DFT results

Compound & Symmetry & Theory & Bulk modulus [GPa] \\
\hline
NiSi3 & #166 & r2SCAN meta-GGA & 129 \\
SrB5C2N2H3 & #36 & r2SCAN meta-GGA & 109 \\
Ca3Lu2Ge5 & Pnma & r2SCAN meta-GGA & 65 \\
CoSbS & #29 & r2SCAN+rVV10 & 126 \\